Computed values

- Rb₂AgInF₆ (Fm3̄m): PBEsol calculated band-gap energy 1.6 eV
- AlBSb₂ (P3m1): PBE ρ 4.844 g/cm³, average nearest-neighbour interatomic distance 2.412 Å, a 4.031 Å, c lattice constant 6.855 Å, mean distance between the Sb site and its first-shell neighbors 2.463 Å
- MoReS₄, ultrathin sheet, +0.8% biaxial strain in its plane: WC electronic density of states near the Fermi level (within about 0.2 eV) 0.584 states/eV per atom
- 2H-SiC (P63mc): RPBE calculated direct gap E_g,dir 4.015 eV; vs experiment: SiC (cubic, F-43m): smallest direct gap 6.0 eV (300 K)
- ordered RuGe₀.₇₅Si₀.₂₅ (R3), +2% biaxial strain in the (11-20) plane: PBE strain energy 11.15 meV/atom, ⟨σ_∥⟩ (tension positive) 6.380 GPa
- AgP₂BiS₆, ultrathin sheet, on the lattice of AgP2BiSe6: PBE (remark: doubtful: a control may not isolate what it is meant to, or may not be quite as described) E_vac − E_CBM 4.4 eV
- LiInHf2O6 (R3): r2SCAN (remark: doubtful: it includes the strain energy of another functional's geometry) E_f -3.1 eV atom⁻¹
- NbP (I41md): PET-MAD-S 1.6+D3(BJ) (machine-learned potential) volume per atom 16 Å^3/atom
- 2H-Ge, +1.5% biaxial strain in the (0001) plane: SevenNet-l3i5 (machine-learned potential) wavenumber of the lowest-lying optical phonon at the Brillouin zone centre (negative if imaginary) 66.62 1/cm
- MgCd₄ZnTe₆ (Cm): PBE E_f -0.5 eV atom⁻¹
- AlP (R3̄m), on the lattice of GaP: PBE average nearest-neighbour interatomic distance 2.304 Å, ⟨d_NN⟩ (Al site, 4-fold coordination) 2.433 Å
- NbMo₃ (R3̄m): MACE-MPA-0 (machine-learned potential) G_H 101.0 GPa, Young's modulus (Voigt–Reuss–Hill average) 271.1 GPa, second-order elastic constant C11 418.5 GPa, second-order elastic constant C12 211.9 GPa, second-order elastic constant C13 238.5 GPa, second-order elastic constant C33 376.4 GPa